Calculated properties

crystal  space group  case  method  remark  result
AlAuTa2  I4/mmm  -  LDA  -  density of electronic states g(E) within roughly 0.2 eV on either side of the Fermi level 0.624 states/eV per atom; Fermi velocity averaged over the Fermi surface 4.388 10⁵ m/s
CuLuSi  P63mc  -  WC  -  density of electronic states g(E) within roughly 0.2 eV on either side of the Fermi level 0.178 states/eV per atom
AuRuHf2  Fm-3m  in the unit cell of Hf2RuCu  HSE06  -  density of electronic states g(E) within roughly 0.2 eV on either side of the Fermi level 0.575 states/eV per atom; Fermi velocity averaged over the Fermi surface 5.397 10⁵ m/s
TaNb3AsBi3  Pmm2  +1.2% strain applied along the [010] axis  PBEsol  -  density of electronic states g(E) within roughly 0.2 eV on either side of the Fermi level 0.289 states/eV per atom; E_strain 0.923 meV/atom; applied uniaxial stress (σ > 0 for tension) 1.069 GPa
RhAuMg2  P4/mmm  -  r²SCAN  -  density of electronic states g(E) within roughly 0.2 eV on either side of the Fermi level 0.260 states/eV per atom; polarization-averaged intraband plasma energy 4.900 eV; ωp (basal plane) 4.780 eV; free-carrier plasma energy in the c direction 5.131 eV; orientationally averaged ρλ figure of merit 17.85 10⁻¹⁶ Ω m²; in-plane ρ0 × λ (⊥ c) 20.86 10⁻¹⁶ Ω m²
IrB  Immm  -  r²SCAN  -  density of electronic states g(E) within roughly 0.2 eV on either side of the Fermi level 0.342 states/eV per atom; Fermi velocity averaged over the Fermi surface 5.489 10⁵ m/s; polarization-averaged intraband plasma energy 5.561 eV; orientationally averaged ρλ figure of merit 10.76 10⁻¹⁶ Ω m²
MgScCu3Ag  R3m  -  WC  -  density of electronic states g(E) within roughly 0.2 eV on either side of the Fermi level 0.543 states/eV per atom
Heusler AlRu2Nb  -  +0.8% strain applied along the [001] axis  PBEsol  -  density of electronic states g(E) within roughly 0.2 eV on either side of the Fermi level 0.081 states/eV per atom; E_strain 0.952 meV/atom; applied uniaxial stress (σ > 0 for tension) 2.662 GPa
SrCaPt3Zn  R3m  -0.75% uniaxial strain along [1-100]  r2SCAN+SOC  -  density of electronic states g(E) within roughly 0.2 eV on either side of the Fermi level 0.281 states/eV per atom; E_strain 0.556 meV/atom; applied uniaxial stress (σ > 0 for tension) -1.264 GPa
ZrTiCGe  P-6m2  -  HSE12s  -  density of electronic states g(E) within roughly 0.2 eV on either side of the Fermi level 0.278 states/eV per atom
LiSi2As3  Imm2  in the unit cell of LiSi2P3  PBEsol  -  density of electronic states g(E) within roughly 0.2 eV on either side of the Fermi level 0.068 states/eV per atom
VC  Cmcm  on the lattice of VB  MGGAC  -  density of electronic states g(E) within roughly 0.2 eV on either side of the Fermi level 0.733 states/eV per atom; Fermi velocity averaged over the Fermi surface 3.945 10⁵ m/s
Ga2ZnPd4Sc  P4/mmm  -  HSE06  -  density of electronic states g(E) within roughly 0.2 eV on either side of the Fermi level 0.375 states/eV per atom; VRH shear modulus G 37.07 GPa; Young's modulus (Voigt–Reuss–Hill average) 102.4 GPa; elastic stiffness c11 215.3 GPa; elastic stiffness c12 86.88 GPa; elastic stiffness c13 128.6 GPa
HfNbMo3  R3m  on the lattice of TaNbMo3  PBEsol  -  density of electronic states g(E) within roughly 0.2 eV on either side of the Fermi level 0.668 states/eV per atom; polarization-averaged intraband plasma energy 6.312 eV; ωp (basal plane) 6.558 eV; free-carrier plasma energy in the c direction 5.789 eV; orientationally averaged ρλ figure of merit 7.724 10⁻¹⁶ Ω m²; in-plane ρ0 × λ (⊥ c) 6.925 10⁻¹⁶ Ω m²
SnMg3S4  P4/mmm  applied [100]–[001] shear of +3.6%  PBEsol  -  density of electronic states g(E) within roughly 0.2 eV on either side of the Fermi level 0.023 states/eV per atom; E_strain 2.682 meV/atom; shear component of the stress tensor 1.237 GPa
Al2In6O  Fm-3m  in the unit cell of Sc6Al2O  HSE06  doubtful  density of electronic states g(E) within roughly 0.2 eV on either side of the Fermi level 0.343 states/eV per atom
Sn2Pd2Sr  I4/mmm  -  TM  -  density of electronic states g(E) within roughly 0.2 eV on either side of the Fermi level 0.551 states/eV per atom
ZnFe2Ti3  P4/mmm  at a pressure of 2.5 GPa  rMS-RPBEl  -  density of electronic states g(E) within roughly 0.2 eV on either side of the Fermi level 0.354 states/eV per atom
TiHfCN  P-6m2  -  r²SCAN  -  density of electronic states g(E) within roughly 0.2 eV on either side of the Fermi level 0.303 states/eV per atom
Zn3Pt  P4/mmm  -  SCAN+rVV10  -  density of electronic states g(E) within roughly 0.2 eV on either side of the Fermi level 0.254 states/eV per atom; Fermi velocity averaged over the Fermi surface 9.795 10⁵ m/s
ReIn  P6/mmm  on the lattice of MnIn  r²SCAN  -  density of electronic states g(E) within roughly 0.2 eV on either side of the Fermi level 0.403 states/eV per atom
BiCuOTe  P4/nmm  +1.5% strain applied along the [100] axis  r2SCAN+SOC  -  density of electronic states g(E) within roughly 0.2 eV on either side of the Fermi level 0.102 states/eV per atom
Ni2AgRu3  P3m1  -  HSE06  -  density of electronic states g(E) within roughly 0.2 eV on either side of the Fermi level 0.407 states/eV per atom; DOS spin polarization near EF 5.86 %; maximum local spin moment 1.144 μ_B
Ni3Pb  P63/mmc  -  MS-B86bl  -  density of electronic states g(E) within roughly 0.2 eV on either side of the Fermi level 0.725 states/eV per atom
inverse Heusler CoFe2Si  F-43m  biaxially strained by -0.75% in the (001) plane  PBEsol  -  density of electronic states g(E) within roughly 0.2 eV on either side of the Fermi level 0.416 states/eV per atom; Fermi velocity averaged over the Fermi surface 4.016 10⁵ m/s; DOS spin polarization near EF 45.41 %; maximum local spin moment 2.618 μ_B; E_strain 1.017 meV/atom; average in-plane stress (tensile positive) -1.990 GPa
NiRu2Hf3  P4/mmm  in the unit cell of Hf3Ru2Ir  HSE06  -  density of electronic states g(E) within roughly 0.2 eV on either side of the Fermi level 0.529 states/eV per atom
Al2Cu2PtIrTa2  P-4m2  -  HSE06  -  density of electronic states g(E) within roughly 0.2 eV on either side of the Fermi level 0.338 states/eV per atom
Ga2AuLa  R-3m  biaxially strained by +3% in the (0001) plane  AM05  -  density of electronic states g(E) within roughly 0.2 eV on either side of the Fermi level 0.442 states/eV per atom; Fermi velocity averaged over the Fermi surface 5.237 10⁵ m/s; E_strain 18.28 meV/atom; average in-plane stress (tensile positive) 4.434 GPa
HgZr5  P4/mmm  -  PBEsol  -  density of electronic states g(E) within roughly 0.2 eV on either side of the Fermi level 1.083 states/eV per atom; VRH shear modulus G 36.04 GPa; Young's modulus (Voigt–Reuss–Hill average) 96.71 GPa; elastic stiffness c11 156.7 GPa; elastic stiffness c12 55.68 GPa; elastic stiffness c13 88.71 GPa
PdHf  Pmma  -  r²SCAN  -  density of electronic states g(E) within roughly 0.2 eV on either side of the Fermi level 0.737 states/eV per atom; Fermi velocity averaged over the Fermi surface 4.188 10⁵ m/s
AlZnHf4O2  P-6m2  -  LDA  -  density of electronic states g(E) within roughly 0.2 eV on either side of the Fermi level 0.753 states/eV per atom
AlAg2  Cmmm  -  optB86b-vdW  -  density of electronic states g(E) within roughly 0.2 eV on either side of the Fermi level 0.263 states/eV per atom